Calculated properties

DFT (r2SCAN) predicts that Tl₂CdSnTe₃Se (space group #8) has a ΔEf of -0.31 eV atom⁻¹.
DFT-PBEsol predicts that MgCdAs₄ (space group #22) (superlattice period 1 + 1) has a ΔEf of -0.17 eV atom⁻¹.
PET-OMAD-S (machine-learned potential) gives CsRbTe₂ (space group #26) a ΔEf of -0.83 eV atom⁻¹.
DFT-PBEsol predicts that PtSi₂ (space group #225) has a ΔEf of -0.50 eV atom⁻¹.
r²SCAN+rVV10 predicts that Sr₄SnSi₂GeO₁₂ (space group #1) has a ΔEf of -2.84 eV atom⁻¹.
hybrid DFT (HSE06) gives In₅GaN₂P₂As₂ (space group #1) a ΔEf of -0.10 eV atom⁻¹.
DFT (r2SCAN) predicts that ScCuOS (space group #166) has a ΔEf of -2.14 eV atom⁻¹.
DFT-PBEsol predicts that WRh₂Al (space group #123) has a ΔEf of -0.62 eV atom⁻¹.
DFT-PBEsol gives Hf₂V₂N₃ (space group #139) a ΔEf of -1.38 eV atom⁻¹.
optB86b-vdW predicts that NbMoSeTe3 (space group P3m1) (remark: doubtful: it includes the strain energy of another functional's geometry) has a ΔEf of -0.45 eV atom⁻¹.
MS-PBEl gives Ag3AlGa2O6 (space group C2/m) a ΔEf of -1.43 eV atom⁻¹.
PET-OMAD-S (machine-learned potential) gives CaSr₄ (space group #166) a ΔEf of 0.01 eV atom⁻¹.
BLYP gives In₂AlNSb₂ (space group #156) (remark: doubtful: it includes the strain energy of another functional's geometry) a ΔEf of 0.01 eV atom⁻¹.
rVV10 gives PbNb2O6 (space group C2/m) (remark: doubtful: it includes the strain energy of another functional's geometry) a ΔEf of -2.47 eV atom⁻¹.
GAM gives TiMo3B4 (space group Pmm2) a ΔEf of -0.90 eV atom⁻¹.
DFT (r2SCAN) predicts that Cu₂MnSbS₄ (space group #121) has a ΔEf of -0.47 eV atom⁻¹.
AM05 predicts that Fe₂RuCd₃ (space group #123) (remark: doubtful: it includes the strain energy of another functional's geometry) has a ΔEf of 0.45 eV atom⁻¹.
r²SCAN+D4 gives AuBeAs (space group #186) a ΔEf of -0.06 eV atom⁻¹.
DFT-PBEsol predicts that Sr₂PdPtSn₆ (space group #38) has a ΔEf of -0.64 eV atom⁻¹.
MACE-MPA-0 (machine-learned potential) predicts that Mg₄Cu₄AsP₃ (space group #107) has a ΔEf of -0.40 eV atom⁻¹.
PET-OMat-S (machine-learned potential) gives BeHg₃Te₃S (space group #160) a ΔEf of -0.20 eV atom⁻¹.
DFT-PBEsol predicts that Ca₆HfO₈ (space group #225) has a ΔEf of -3.16 eV atom⁻¹.
DFT (r2SCAN) gives Lu₃InC₆N₁₂ (space group #146) a ΔEf of -0.73 eV atom⁻¹.
DFT (LDA) gives Rh₂Co₃Ni (space group #12) (remark: doubtful: it includes the strain energy of another functional's geometry) a ΔEf of 0.12 eV atom⁻¹.
r²SCAN+SOC predicts that Sn₂Se₅ (space group #12) (remark: doubtful: it includes the strain energy of another functional's geometry) has a ΔEf of -0.13 eV atom⁻¹.
PET-MAD-S 1.6 (machine-learned potential) predicts that Li₃AsSe₃S (space group #8) has a ΔEf of -0.87 eV atom⁻¹.
AM05 predicts that MgCu₂GeSe₄ (space group #121) has a ΔEf of -0.40 eV atom⁻¹.
SOGGA predicts that PtCuGa₄ (space group #123) has a ΔEf of -0.34 eV atom⁻¹.
SevenNet-0 (machine-learned potential) gives chromium diarsenide (space group #58) (remark: not the ground state; doubtful: it relaxed to a cell whose proportions differ from the given one's by over 8%) a ΔEf of -0.21 eV atom⁻¹.
PBEsol+D3(BJ) predicts that Cs₂MgCdAs₂ (space group #115) has a ΔEf of -0.71 eV atom⁻¹.
DFT (r2SCAN) predicts that BaScAgTe₂Se (space group #63) has a ΔEf of -1.45 eV atom⁻¹.
PBEsol+D3(BJ) gives BaSrNCl (space group #160) a ΔEf of -1.59 eV atom⁻¹.